Simulation summary

## InGa6Sb7 (space group R3m)
MACE-MPA-0 (machine-learned potential) results
ΔEf: -0.15 eV per atom

## CrAsS2 (space group C2/m)
SevenNet-l3i5 (machine-learned potential) results
remark: doubtful: it relaxed to a cell whose proportions differ from the given one's by over 8%
ΔEf: -0.45 eV per atom

## SrMgAg4Sn2 (space group R-3m)
GGA-PBEsol results
ΔEf: -0.25 eV per atom

## Ta3MnFe2 (space group P4/mmm)
optB88-vdW results
remark: doubtful: it includes the strain energy of another functional's geometry
ΔEf: -0.20 eV per atom

## SrPbHf2O6 (space group Pmma), Pmma order with 67% unlike pairs
GGA-PBEsol results
ΔEf: -3.09 eV per atom

## Sn5GeSi4 (space group Cm)
GGA-PBEsol results
ΔEf: 0.12 eV per atom

## BaTiSe3 (barium titanium selenide) (space group I4/mcm)
GGA-PBEsol results
ΔEf: -1.48 eV per atom

## Sr2WTiO6 (space group C2/m)
GGA-PBEsol results
ΔEf: -2.90 eV per atom

## NaC (disodium acetylide) (space group I41/acd)
LDA results
ΔEf: 0.36 eV per atom
observed: formation enthalpy 17.18 kJ/mol for Na2C2 (298 K)

## CsPtO6I (space group P312)
GGA-PBEsol results
ΔEf: -0.87 eV per atom

## BaLuMn2O6 (space group P4/mmm)
GGA-PBEsol results
ΔEf: -2.46 eV per atom

## Pt3Si (space group Pm-3m)
rev-vdW-DF2 results
ΔEf: -0.31 eV per atom
observed: Pt3Si (phase not stated): formation enthalpy -211 kJ/mol (298 K)